DFT results

crystal & space group & system & method & principal ¹⁷O hyperfine value (smallest in size) [MHz] & principal ¹⁷O hyperfine value (middle in size) [MHz] & principal ¹⁷O hyperfine value (largest in size) [MHz] & core-polarization part of the isotropic ¹⁷O hyperfine coupling [MHz] \\
\hline
alpha-aluminum(III) oxide & - & Os on the Al site (OsAl), charge 0, spin 1/2, about C3 symmetry, nucleus: O with 3 Al at 1.82 to 1.96 Å and 1 Os at 2.02 Å, 2.02 Å from the atom with the most spin, mean of 3 alike & HSE06 hybrid DFT & 1.94 & 3.44 & -13.1 & 2.81 \\
monoclinic hafnium(IV) oxide & P21/c, monoclinic & Mg–W complex (MgHf–WHf), charge -2, spin 1, about C1 symmetry, nucleus: O with 2 Hf at 2.04 to 2.09 Å and 1 W at 2.06 Å, 2.06 Å from the atom with the most spin & HSE06 hybrid DFT & 2.90 & -3.24 & 7.46 & 2.19 \\
monoclinic ZrO2 & P21/c & C on O's site next to Cl on O's site, charge -2, spin 1/2, on the O site with 4 Zr at a mean 2.21 Å and the O site with 3 Zr at a mean 2.09 Å, about C1 symmetry, nucleus: O with 4 Zr at 2.11 to 2.31 Å, 2.11 Å from the atom with the most spin & HSE06 hybrid DFT & 6.84 & 9.67 & -11.4 & 2.85 \\